First-principles data

crystal	symmetry	case	method	remark	result
m-hafnium oxide	-	Zr_Hf-Si_Hf, charge -1, spin 1/2, about C1 symmetry, nucleus: Zr with 7 O at 2.09 to 2.22 Å, part of the defect, 3.33 Å from the atom with the most spin	HSE06 hybrid DFT	the isotropic part is numerically unsure by about 3 MHz; the isotropic part lacks core polarization	principal ⁹¹Zr hyperfine value (smallest in size) 2.44 MHz; principal ⁹¹Zr hyperfine value (middle in size) 2.55 MHz; principal ⁹¹Zr hyperfine value (largest in size) 3.19 MHz
4H-silicon carbide	-	P_Si-Mg_Si, 4H polytype, charge 0, spin 1/2, on the quasi-cubic site of Si and the quasi-cubic site of Si, about C1 symmetry, nucleus: P with 4 C at 1.74 to 1.84 Å, part of the defect, 3.79 Å from the atom with the most spin	PBEsol on HSE06 geometries	-	net spin on the atom (in its Voronoi cell) 0.001 electrons
2H-MoSe2 (P63/mmc) substitutionally doped with chlorine to 6.7×10²⁰ cm⁻³ (2.08% of the selenium sites)	-	bulk layered crystal, periodic neutral dopants, undoped r2SCAN+rVV10 lattice, site symmetry 3m, no SOC	HSE06 on r2SCAN+rVV10 geometries	not checked against measurements; another form is close in energy, and other methods may prefer it; unreliable, as the coarse k-mesh may polarize the carriers falsely	magnetic moment per dopant 0.19 μB; magnetic moment on Cl 0.00 μB; magnetic moment on Cl's neighbors 0.19 μB
alpha-alumina	R-3c, No. 167	Hf_Al, charge state -1, free-carrier scattering neglected, defect concentration 1 × 10²⁰ cm⁻³	PBEsol (partly with r2SCAN force constants) + T-matrix and Boltzmann transport	the same calculation in r2SCAN missed its lab check on dopants that give free carriers	mean phonon-defect scattering rate from the mass change alone (2 THz) 4.6 ns⁻¹; mean phonon-defect scattering rate from the mass change alone (3 THz) 77 ns⁻¹; mean phonon-defect scattering rate from the mass change alone (4 THz) 510 ns⁻¹; mean phonon-defect scattering rate from the mass change alone (6 THz) 78 ns⁻¹; mean phonon-defect scattering rate from the mass change alone (8 THz) 67 ns⁻¹; mean phonon-defect scattering rate from the mass change alone (12 THz) 39 ns⁻¹
the reaction RuCl2(CO)3* → RuCl2(CO)2* + CO* on Ru(0001) precovered with 15.7 Zn per nm²	-	1.02 nm² cell	harmonic transition-state theory on RPBE//rev-vdW-DF2	may be too fast, as any rise to the separated fragments isn't counted	log10 of the reaction probability per collision from the gas (300 °C) -11.0
wurtzite aluminum nitride	P63mc, No. 186	V_N-Ga_Al, charge +3, atom: Ga with 3 N at 1.86 to 1.87 Å, part of the defect	PBEsol ΔSCF on r2SCAN geometries	such values missed their lab check, which had only other elements	core-level Ga 2p binding-energy shift (relative to Ga on Al's site at charge 0) 2.20 eV
In at the Σ5 (001) twist grain boundary in fcc Rh	-	most stable site, one solute atom per 0.72 nm²	r2SCAN meta-GGA	-	shortest In-Rh distance from the solute 2.79 Å; Bader charge of the In solute 0.79 e; Voronoi volume of the In solute 16.1 Å³
amorphous 1:4:1 indium-gallium-zinc oxide	-	12 Zn atoms, quenched sample no. 6, free of defects	r2SCAN meta-GGA	not checked against measurements; a learned potential made the glass	mean initial-state Zn 1s binding-energy shift (of the 9 bonded to 4 O, relative to the mean of all) 0.01 eV; mean initial-state Zn 1s binding-energy shift (of the 3 bonded to 5 O, relative to the mean of all) -0.01 eV
gaseous InCl2(hmds)	-	name: (bis(trimethylsilyl)amido)dichloroindium	G0W0@ωB97X-D3(BJ)//ωB97X-D3(BJ)	not checked against measurements	binding energy of occupied level 20 (counted from the highest, with levels of like energy grouped) 24.6 eV; binding energy of occupied level 21 (counted from the highest, with levels of like energy grouped) 25.5 eV; binding energy of occupied level 22 (counted from the highest, with levels of like energy grouped) 25.8 eV; binding energy of occupied level 23 (counted from the highest, with levels of like energy grouped) 26.1 eV
a single Cl adatom on Al(100)	-	-	r2SCAN+rVV10	this method missed its lab check on barriers	hopping diffusion barrier in the easiest direction 0.049 eV
amorphous 2:1:3 indium-gallium-zinc oxide	-	Zn atom (bonded to 5 O; 3.28 Å from the defect) at an O vacancy holding one H (charge -1; as H on metal; the missing O was bonded to 2 In and 1 Ga; nearest metals In at 1.9 Å, Ga at 1.9 Å, In at 2.4 Å, Zn at 2.6 Å and Zn at 3.3 Å)	r2SCAN meta-GGA	such values missed their lab check; a learned potential made the glass; it may ionize in a larger cell; metals trap two of the electrons, and in HSE06 such forms are almost never as stable as charge +1	quadrupole coupling C_Q of ⁶⁷Zn -11.6 MHz; field-gradient asymmetry η 0.63
MoI4 adsorbate on a tetragonal MoSi2(112) slab with Si termination and a pre-existing H adlayer of 7.3 atoms nm⁻²	-	in-plane cell area 1.24 nm²	optB88-vdW//rev-vdW-DF2	the same calculation in rev-vdW-DF2 missed its lab check on clean surfaces; the surface itself rearranges; the layer rearranges into a higher form than its reference, and a lower one may exist; it may split as it lands	adsorption energy (negative if bound) -1.96 eV
F on O's site in amorphous InGaZnO4 of low density (4.75 g/cm³)	-	at an O site originally bonded to Ga at 1.83 Å, Zn at 2.00 Å, In at 2.06 Å	r2SCAN meta-GGA	a learned potential made the glass; not checked against measurements; one site in one model	Fermi level, counted upwards from the conduction band minimum, at which the ion takes two electrons and parts into a neutral O vacancy and a distant ion (charge +1) 0.34 eV
HCl adsorbate on a tetragonal WSi2(112) slab with Si termination and a pre-existing O adlayer of 14.5 atoms nm⁻²	-	in-plane cell area 1.24 nm²	rev-vdW-DF2	the surface itself rearranges; an adsorbed state may be short-lived; only a state on top of the layer, and a chemisorbed one may have been missed; the layer has a lower arrangement that the search missed; may include a further rebuilding of the surface	Cl-H bond length within the adsorbate 1.30 Å
cubic indium oxide	-	Ag_In, 6-fold O-coordinated In site, mean distance 2.19 Å, total magnetic moment 0 μB for q = 0 and 1 μB for q = -1	HISS	this method missed its lab check	transition level above valence band (0/-1) 2.15 eV; transition level below conduction band (0/-1) 1.40 eV
SiCl4* → SiCl3* + Cl* step on Co/Si-terminated CoSi(100) carrying 1.3 preadsorbed N,N'-diisopropylacetamidinate (iPr-amd) ligands per nm²	-	1.56 nm² cell, iPr-amd: N,N'-diisopropylacetamidinate	r2SCAN+rVV10//rev-vdW-DF2	the same calculation in rev-vdW-DF2 missed its lab check on clean surfaces' barriers; DFT didn't follow the whole path; the slab's lower magnetic state isn't used	activation barrier from the adsorbed reactant 0.56 eV